## a free-standing (001) film of 6 cation layers cut from brookite (Pbca) TiO2, indexed on a 9.2 × 5.4 × 5.1 Å cell, with 1 × (O replaced by 2 F) on each face per 50 Å² cell
r2SCAN+rVV10 results
remark: not checked against measurements; these methods wrongly put other TiO2 phases below rutile
energy relative to the bulk rutile (P42/mnm) phase and free HF and H2O at 0 K: 163.6 meV per cation
energy of the crystal that it was cut from relative to the bulk rutile (P42/mnm) phase: -15.8 meV per cation